DFT results

Calculations on In2BiP [I-42d] with r²SCAN+rVV10 yield a rigidity modulus of 24 GPa and an E of 62 GPa.
Calculations on PbTi3O7 [P21/m] with DFT-r2SCAN yield a mass per unit volume of 5.74 g/cm^3, a formation energy with respect to competing phases of -8 meV/atom and a cohesion energy of 6.32 eV per atom. Experiment gives it a density of 5790 kg/m³ (monoclinic).
Calculations on tetragonal MgCdSe2 [#115] with HSEsol (remark: without LO-TO splitting) yield a highest phonon wavenumber at q = 0 (without LO–TO splitting) of 288 cm^-1.
Calculations on monoclinic Zn3SeS2 [#9] with DFT-HSE06 yield a computed band gap Eg of 3.04 eV.